DFT results

| formula | case | functional | remark | result |
|---|---|---|---|---|
| bare Si(111), with adatoms and rest atoms (2×2) | surface Si atom (bonded to 3 Si, and to S of the adsorbate; 0.2 Å above the adsorbate-free surface's top heavy atom) beside reacted H2S (split into SH (on Si) and H (on Si)), coverage 0.65 per nm² | HSE06 ΔSCF on r²SCAN+rVV10 geometries | its lab check passed, but had no case like this; the real surface's full reconstruction is left out; other products may be lower | Si 2p3/2 core-level binding energy (CLBE, from the surface's pre-adsorption vacuum level, aligned to one measured peak) 104.90 eV; Si 2p3/2 binding energy shift relative to the substrate peak 0.80 eV |
| pristine (10-10) facet of β-phase Si3N4 | surface Si atom (bonded to 3 N, and to Cl of the adsorbate; 0.4 Å above the adsorbate-free surface's top heavy atom; Si-N 1.68 to 1.73 Å, Si-adsorbate Cl 2.20 Å) beside reacted ZrCl4 (split into Cl2Zr (on N and Si) and 2 × Cl (on Si)), coverage 0.76 per nm² | PBEsol ΔSCF on r²SCAN+rVV10 geometries | its lab check passed, but had no case like this; other products may be lower | Si 2p3/2 core-level binding energy (CLBE, from the surface's pre-adsorption vacuum level, aligned to one measured peak) 108.41 eV; Si 2p3/2 binding energy shift relative to the substrate peak 1.14 eV |
| α-cristobalite SiO2(101) at a surface fluorine coverage of 4.9 nm⁻² | surface Si atom (bonded to F and 3 O, and to N of the adsorbate; 1.3 Å below the adsorbate-free surface's top heavy atom) beside intact adsorbed N2H4, coverage 0.61 per nm² | PBEsol ΔSCF on r²SCAN+rVV10 geometries | its lab check passed, but had no case like this | Si 2p3/2 core-level binding energy (CLBE, from the surface's pre-adsorption vacuum level, aligned to one measured peak) 109.60 eV; Si 2p3/2 binding energy shift relative to the substrate peak 0.09 eV |
| hydrogen-passivated Si0.5Ge0.5(100)-2×1 surface (one H on each dimer atom) | surface Si atom (bonded to 3 Ge, and to N of the adsorbate; level with the adsorbate-free surface's top heavy atom) beside reacted NH (turned into NH2 (with H from the slab, on Si)), coverage 0.82 per nm² | r²SCAN ΔSCF on r²SCAN+rVV10 geometries | one random arrangement of the alloy; other products may be lower | Si 2p3/2 core-level binding energy (CLBE, from the surface's pre-adsorption vacuum level, aligned to one measured peak) 104.57 eV; Si 2p3/2 binding energy shift relative to the substrate peak 0.62 eV; initial-state term of ΔEB(Si 2p3/2) relative to the substrate line 0.32 eV; core-hole screening contribution to the Si 2p3/2 BE shift relative to the substrate signal 0.30 eV |
| clean m-HfO2(-111) | Si atom (in C4H13N2Si; bonded to H and 2 N, and to O of the surface) of the adsorbed product of the step SiH(NMe2)3 → SiH(NMe2)2* + NMe2*, coverage 0.76 per nm² | r²SCAN ΔSCF on r²SCAN+rVV10 geometries | its lab check passed, but had no case like this; the product may have lower forms | Si 2p3/2 core-level binding energy (CLBE, from the surface's pre-adsorption vacuum level, aligned to one measured peak) 107.53 eV |